Calculated properties

1. CaInGaF₆ (P312): DFT-r2SCAN modulus of rigidity (G) 8.8 GPa, Young's modulus (Y) 24.1 GPa, Poisson ratio (ν) 0.38, mass density 3.59 g/cm3, inverse volume compressibility 26.6 GPa, universal anisotropy index (5G_V/GR + KV/KR − 6) 1.7
2. MgCd(NO₂)₄·2H₂O (C2/c): DFT-r2SCAN bulk-to-shear modulus ratio 2.43, longitudinal wave speed cL 4.01 km s⁻¹, transverse elastic wave velocity vt 2.07 km s⁻¹, average speed of sound 2.32 km s⁻¹, Debye temperature TD 303 K, lower limit of lattice thermal conductivity 0.88 W m⁻¹ K⁻¹
3. Ta₆W₃Ru (P2₁/m): DFT-r2SCAN ΔEf -0.18 eV atom⁻¹
4. Ba6Lu2Mo3O18 (R-3m): DFT-r2SCAN ΔE(VB1–VB2) 0.00 eV
5. Ba₃Zn₂Sn₇ (Cmmm): DFT-r2SCAN average volume per atom 29.8 Å³ per atom
6. Ni₂PdP (Cmcm): DFT-r2SCAN bulk elastic modulus 202 GPa
7. Cr₃Rh₃Ir₂ (Immm): DFT-r2SCAN L* 84, a* (CIELAB colour) 2, colour coordinate b* 0.00, colour coordinate C* (CIELAB) 2
8. Na₂NdYSe₄ (P2/m): r²SCAN+rVV10 shifted to the HSE06 gap (remark: 4f levels left out) calculated absorption threshold measured from the band-gap energy 0.76 eV, threshold energy for direct absorption of 10 per micrometer 3.46 eV, direct absorption coefficient at 589 nm 0.00 per μm, ideal solar cell efficiency for a 0.5 μm thick absorber with direct absorption only 3.0 %
9. pyrochlore Sc2Si2O7 (Fd-3m): GW (G₀W₀@r²SCAN) calculated minimum direct energy gap 6.83 eV, QP renormalization factor Z_VBM 0.79, Z factor at the conduction band edge 0.79
10. Sr2Mg12Pd7 (P-6): DFT-r2SCAN g(EF) 0.32 per eV per atom
11. Ca₂Cu₃ZnSi₄ (P4̄m2): DFT-r2SCAN absorptive part of the interband relative permittivity at 3 eV 14, absorptive part of the interband relative permittivity at 5 eV 8.3
12. TcCl3 (C2/m): r²SCAN+rVV10 electron effective mass 2.70 mₑ
13. FeNi₂ (Cmcm): DFT-r2SCAN real dielectric function ε1(633 nm) -4.0, ε2 at 633 nm 30
14. Mg₃Rh₂Cu (Cmmm): DFT-r2SCAN unscreened Drude plasma frequency ħω_p 4.93 eV, lowest of the three principal unscreened plasma energies 3.99 eV, lowest plasmon energy ħω_pl 14.87 eV, plasmonic quality factor −ε1/ε2 at 633 nm 0.49, solar absorptivity of the opaque material 36 %, visible light transmission (VLT) through a 10 nm film 28 %
15. HfFeAl (Imma): DFT-r2SCAN average Bader volume of Hf 15.6 Å^3, average Bader volume of Fe 18.6 Å^3, average Bader volume of Al 12.7 Å^3
16. Fe₃Pt₁₂Zn (P4/mmm): DFT-r2SCAN ΔEf -0.32 eV atom⁻¹
17. CaAcMg₂ (Fm3̄m): DFT-r2SCAN g(EF) 0.95 per eV per atom
18. CaNi2Al10 (Cmcm): DFT-r2SCAN absorptive part of the interband relative permittivity at 3 eV 18, absorptive part of the interband relative permittivity at 5 eV 5.8
19. Ag6SeSCl2 (P1): DFT-r2SCAN Cl 3p electron count per atom (filled states) 5.6, DOS-weighted average of E − E_VBM over occupied Cl 3p states -3.27 eV
20. YInAl₂ (P4/mmm): DFT-r2SCAN worst-axis resistivity scaling figure of merit ρ0 × λ 15.4 ×10⁻¹⁶ Ω m²
21. Sr₂Ir₄InSn₃ (P4̄m2): DFT-r2SCAN PDOS(EF) of strontium 4d orbitals per eV per atom of Sr 0.32, PDOS(EF) of iridium 5d orbitals per eV per atom of Ir 0.42, PDOS(EF) of indium 5s orbitals per eV per atom of In 0.072, PDOS(EF) of indium 5p orbitals per eV per atom of In 0.37, PDOS(EF) of tin 5s orbitals per eV per atom of Sn 0.063, PDOS(EF) of tin 5p orbitals per eV per atom of Sn 0.31
22. V₂MoB₂ (P4/mbm): DFT-r2SCAN g(EF) 0.36 per eV per atom
23. Tl₂CdMnBr₆ (R3̄): r²SCAN+U+rVV10 shifted to the HSE06 gap n∞ 2.10, high-frequency relative permittivity 4.42, refractive index at 589 nm 2.18, double refraction at long wavelengths 0.043, birefringence at 589 nm 0.048, Abbe number 18
24. CaTiIr₂Al (I4̄m2): DFT-r2SCAN g(EF) 0.53 per eV per atom
25. Cs₃Ge₂Br₉ (P3m1): r²SCAN+rVV10 basal-plane hole effective mass 1.0 mₑ, hole eff. mass (c direction) 3.4 mₑ
26. CsHgCl₂ (I4/mmm): r²SCAN+rVV10 g(EF) 0.006 per eV per atom
27. Y₂Mg₃In₃ (Pmmm): DFT-r2SCAN width of the hyperbolic frequency range 0.00 eV, avg. Im ε_inter for λ from 800 to 2500 nm 28
28. Fr2LiEuBr6 (Fm-3m): r²SCAN+rVV10 spacing between the uppermost valence band and the next one of like spin 0.00 eV
29. V₆O₇F₅ (Pm): DFT-HSE06 max. abs. magnetic moment per V atom (within atomic spheres) 1.49 μB
30. TiMo₅ (Cmmm): DFT-r2SCAN Vzz at the Ti nucleus 0.36 ×10²¹ V/m², EFG asymmetry parameter η at the Ti site 0.19, absolute value of the nuclear quadrupole coupling constant of titanium 2.13 MHz, frequency of the uppermost Ti NQR line 0.455 MHz
31. C₁₂H₁₃N₃S (P1̄): r²SCAN+rVV10 ΔE(VB1–VB2) 0.03 eV
32. Cs₃CaNp₂O₉ (P3m1): r²SCAN+U spontaneous magnetization 0.045 T